Simulation summary

r2SCAN meta-GGA gives TiPdPb (F-43m) a shortest Pd–Pb bond length of 2.71 Å and a shortest Ti–Pd bond length of 2.71 Å.
r²SCAN+rVV10 predicts that the lanthanum palladium arsenide La₂PdAs₂ (P6₃/mmc, hexagonal) has a shortest Pd–As bond length of 2.53 Å and a shortest La–As bond length of 3.10 Å.
r2SCAN meta-GGA predicts that ScHfFe2 (P4/mmm) has a ħω_p of 3.27 eV, an RMS Fermi velocity of 2.99 ×10⁵ m/s, a ρλ of 14.8 ×10⁻¹⁶ Ω m², a smallest principal plasma frequency of 3.13 eV, a ħω_p (max) of 3.54 eV and a ρλ along the most favorable axis of 12.2 ×10⁻¹⁶ Ω m².
r2SCAN meta-GGA predicts that the Ti-Nb-Mo compound Ti₄Nb₄Mo₃ (C2/m, monoclinic) has a small-sphere absorption in water over the 400–700 nm range of 12 μm²/μm³ and a small-sphere absorption in water over the 700–1350 nm range of 3.8 μm²/μm³.
r2SCAN meta-GGA gives the Mn-Co-Al compound MnCoAl₂ (P4/mmm, tetragonal) a d ln μ/d ln V of the magnetic moment μ of 2.34 and a bulk modulus of 119 GPa.
r²SCAN shifted to the HSE06 gap gives the bismuth aluminum ruthenium oxide BiAlRuO₆ (P4₂nm, tetragonal) a n(0) of 2.88, an electronic contribution to the dielectric constant of 8.29, a real part of the complex refractive index at 589 nm of 2.39, a long-wavelength birefringence of 0.833, a double refraction for 589 nm light of 0.985 and an energy at which direct absorption first reaches 1 per micrometre of 1.50 eV.
r2SCAN meta-GGA gives the Ag-Au-Zn compound AgAuZn (P6₃/mmc, hexagonal) a N(E_F) including spin-orbit coupling of 0.27 per eV per atom.
r2SCAN meta-GGA gives the Pd-Ag-Au compound PdAg₄Au₃ (C2/m, monoclinic) a 44 component of the elastic stiffness tensor in Voigt notation of 33.8 GPa, a 55 component of the elastic stiffness tensor in Voigt notation of 30.2 GPa, a 66 component of the elastic stiffness tensor in Voigt notation of 29.6 GPa, a 15 component of the elastic stiffness tensor in Voigt notation of 11.1 GPa, a 25 component of the elastic stiffness tensor in Voigt notation of -6.8 GPa and a 35 component of the elastic stiffness tensor in Voigt notation of -6.8 GPa.